DFT results

Q: What does transition-state theory on optB88-vdW//r2SCAN+rVV10 (no better than guessing on published processes) give for the initial uptake of bis(cyclopentadienyl)dimethylhafnium with no inhibitor on pair of bare Cu(111) and, as its reference, amorphous TiO₂ with 4.1 OH/nm² (precursor at 10 Pa) (remark: r2SCAN+rVV10 missed its lab check on sticking probabilities; first steps on ideal surfaces, not a film's selectivity; one patch of a glass that a learned potential made; the limits are for a further step that takes 1 s or no time; this approach missed its lab check on selectivity; uptake on Cu(111) may be too high)?
A: The lower bound on log10 of the ratio of uptake rates, Cu(111) to TiO₂, at 150 °C is -9.4, the lower bound on log10 of the ratio of uptake rates, Cu(111) to TiO₂, at 250 °C is -8.5, the lower bound on log10 of the ratio of uptake rates, Cu(111) to TiO₂, at 350 °C is -7.8, the upper limit of log10 of the uptake rate on Cu(111) over that on TiO₂ at 150 °C is -5.5, the upper limit of log10 of the uptake rate on Cu(111) over that on TiO₂ at 250 °C is -5.6 and the upper limit of log10 of the uptake rate on Cu(111) over that on TiO₂ at 350 °C is -5.6.